indium gallium phosphide In$_{2}$GaP$_{3}$ in No. 119, (1 0 0) slab, 4.0-Å-thick slab by HSE06@PBE → ionization potential 5.76 eV
ferroelectric LiTaO3 in R3c, (11-20) surface, 5.2 Å film by WC → electron affinity χ 2.27 eV
Ga$_{6}$As$_{5}$N in No. 157 by GGA-PBE (remark: doubtful: it includes the strain energy of another functional's geometry) → mixing enthalpy with respect to P63mc GaN and P63mc GaAs 75.53 meV per atom
ReMoS2Se2 in C2/m by optB86b-vdW → mean density of states in a window of roughly ±0.4 eV centred on E$_{F}$ 0.404 states/eV per atom
Pt$_{5}$NiGe$_{3}$Si in No. 38 by GGA-PBEsol → V/N 15.2 Å^3/atom
SnCd2F6 in I4/mmm, (100) surface, 4.0 Å film by optB88-vdW (remark: doubtful: it includes the strain energy of another functional's geometry) → γ$_{surf}$ 0.50 J m⁻²
HgAlInS$_{2}$Se$_{2}$ in No. 5 by GGA-PBE → a 8.043 Å, b-axis lattice constant 11.30 Å, lattice parameter c 5.713 Å
intermetallic CoAl$_{2}$ in No. 164 by DFT-LDA → net magnetization 0.08 μB/atom
CGeSi14 in P-4m2, neutral Li interstitial, 32-atom cell, from the pure elements by GGA-PBEsol → defect formation enthalpy ΔH$_{f}$ -0.01 eV
chromium trifluoride in No. 167 by r²SCAN → largest local magnetic moment (spin contribution) 2.858 μ_B [measured: ordered moment = 3 μB (for Cr, 4.2 K)]
tricobalt tetraoxide in No. 227, neutral interstitial hydrogen atom, O-rich limit, 28-atom supercell by GGA-PBEsol (remark: doubtful) → defect formation enthalpy ΔH$_{f}$ 1.26 eV
gallium aluminum arsenide GaAl$_{5}$As$_{6}$ in No. 12, (1 0 0) slab, 13.4-Å-thick slab by GGA-PBE → work function φ 4.71 eV